Calculated properties

ZrCdIn2 in P4/mmm was studied in r²SCAN, where its density of states within about 0.2 eV of the Fermi energy equals 0.295 states/eV per atom.

Within PBEsol+SOC, NbRu2Zr in Fm-3m, cubic is found to have a density of states within about 0.2 eV of the Fermi energy of 0.957 states/eV per atom and a mean magnitude of the group velocity on the Fermi surface of 3.458 10⁵ m/s.

OSc2Zn in R3m, rhombohedral was studied in r²SCAN, where its density of states within about 0.2 eV of the Fermi energy equals 0.736 states/eV per atom and its mean magnitude of the group velocity on the Fermi surface equals 2.548 10⁵ m/s.

Within GGA-PBEsol, Pd2Si2Yb in I4/mmm, tetragonal is found to have a density of states within about 0.2 eV of the Fermi energy of 0.537 states/eV per atom.

Within HSE, Al2Rh3Y in P6/mmm, hexagonal is found to have a density of states within about 0.2 eV of the Fermi energy of 0.397 states/eV per atom, a Voigt–Reuss–Hill shear modulus of 84.72 GPa, a polycrystalline Young's modulus (Hill) of 215.4 GPa, a C11 of 264.7 GPa, a C12 of 75.88 GPa and a C13 of 113.4 GPa.

NbTiZn in Imm2, orthorhombic was studied in rMS-RPBEl, where its density of states within about 0.2 eV of the Fermi energy equals 0.648 states/eV per atom and its mean magnitude of the group velocity on the Fermi surface equals 3.567 10⁵ m/s.

BiPSc2 in P6_3/mmc, hexagonal (at 1 gigapascals) was studied in r²SCAN, where its density of states within about 0.2 eV of the Fermi energy equals 0.438 states/eV per atom.

PPdY in P6_3/mmc, hexagonal (under biaxial strain of +3% in the (0001) plane) was studied in OFR2 (remark: doubtful: the average over energy may be far from the value at the Fermi level itself, and can even change the other way), where its density of states within about 0.2 eV of the Fermi energy equals 0.322 states/eV per atom.

L12 GeNi3 in Pm-3m, cubic was studied in GGA-PBEsol (remark: doubtful: the average over energy may be far from the value at the Fermi level itself, and can even change the other way), where its density of states within about 0.2 eV of the Fermi energy equals 0.589 states/eV per atom.

Pt5Pd3 in R-3m was studied in HSE, where its density of states within about 0.2 eV of the Fermi energy equals 1.241 states/eV per atom.

Within rev-vdW-DF2, Au3GaMg4 in P4/mmm, tetragonal is found to have a density of states within about 0.2 eV of the Fermi energy of 0.283 states/eV per atom.

Within GGA-PBEsol, delta-AuSn in P6_3/mmc, hexagonal (under biaxial strain of +2.4% in the (0001) plane) is found to have a density of states within about 0.2 eV of the Fermi energy of 0.341 states/eV per atom, a mean magnitude of the group velocity on the Fermi surface of 11.25 10⁵ m/s and a mean in-plane stress σ∥ (positive = tensile) of 3.483 GPa.

Within HSE, Ti3Sn in Pm-3m (+0.8% biaxial strain in the (001) plane) is found to have a density of states within about 0.2 eV of the Fermi energy of 0.774 states/eV per atom, a mean magnitude of the group velocity on the Fermi surface of 2.554 10⁵ m/s, a ΔE vs. the undeformed cell of 0.509 meV per atom and a mean in-plane stress σ∥ (positive = tensile) of 0.695 GPa.

Within GGA-PBEsol, CuInNi in F-43m, cubic (in the NiAuIn lattice) is found to have a density of states within about 0.2 eV of the Fermi energy of 0.555 states/eV per atom, a mean magnitude of the group velocity on the Fermi surface of 6.711 10⁵ m/s, a maximum spin magnetic moment on a single atom of 0.000 μB, a ħω_p (directional average) of 6.447 eV and a ρ0λ averaged over transport directions of 8.633 10⁻¹⁶ Ω m².

Within r²SCAN, Cu3Te2 in P-3m1 is found to have a density of states within about 0.2 eV of the Fermi energy of 0.344 states/eV per atom, a ħω_p (directional average) of 4.544 eV, an intraband plasma energy for polarisation parallel to the basal plane of 4.843 eV, an intraband plasma frequency ωp (E ∥ c) of 3.879 eV, a ρ0λ averaged over transport directions of 17.41 10⁻¹⁶ Ω m² and a basal-plane ρλ of 15.49 10⁻¹⁶ Ω m².

Within r²SCAN, AlV6Zn in Amm2, orthorhombic (in the V6AlSn lattice) is found to have a density of states within about 0.2 eV of the Fermi energy of 0.950 states/eV per atom.

Within r²SCAN, Si3Sn in P-6m2, hexagonal (uniaxially strained by +1% along [0001], zero transverse strain) is found to have a density of states within about 0.2 eV of the Fermi energy of 0.097 states/eV per atom, a ΔE vs. the undeformed cell of 1.267 meV per atom and a uniaxial stress (tension positive) of 1.758 GPa.

ScW in P4/nmm, tetragonal (in the TiW lattice) was studied in HSE, where its density of states within about 0.2 eV of the Fermi energy equals 0.591 states/eV per atom and its mean magnitude of the group velocity on the Fermi surface equals 4.257 10⁵ m/s.

SrAg2Al3 in P6/mmm was studied in SG4, where its density of states within about 0.2 eV of the Fermi energy equals 0.294 states/eV per atom, its Voigt–Reuss–Hill shear modulus equals 49.44 GPa, its polycrystalline Young's modulus (Hill) equals 122.0 GPa, its C11 equals 131.2 GPa, its C12 equals 39.54 GPa and its C13 equals 47.38 GPa.

Within DFT-LDA, SnGe2 in P-3m1 is found to have a density of states within about 0.2 eV of the Fermi energy of 0.038 states/eV per atom.

Li2Sr in P6/mmm, hexagonal was studied in HSE, where its density of states within about 0.2 eV of the Fermi energy equals 0.545 states/eV per atom and its mean magnitude of the group velocity on the Fermi surface equals 6.916 10⁵ m/s.

Within GGA-PBEsol, NbSc2Zn in P4/mmm, tetragonal is found to have a density of states within about 0.2 eV of the Fermi energy of 0.890 states/eV per atom and a mean magnitude of the group velocity on the Fermi surface of 2.933 10⁵ m/s.

Within r²SCAN, NiAs-type AlAs in P6_3/mmc, hexagonal is found to have a density of states within about 0.2 eV of the Fermi energy of 0.161 states/eV per atom and a mean magnitude of the group velocity on the Fermi surface of 7.124 10⁵ m/s.

InNi2 in Fd-3m, cubic was studied in r2SCAN+rVV10, where its density of states within about 0.2 eV of the Fermi energy equals 1.187 states/eV per atom, its ħω_p (directional average) equals 4.376 eV and its ρ0λ averaged over transport directions equals 7.702 10⁻¹⁶ Ω m².